Simulation summary

With RPA@r²SCAN, we obtain for WCrB8 [Pmmm] a mixing energy relative to CrB4 and WB4 in the Pnnm structure of 14.68 meV atom⁻¹.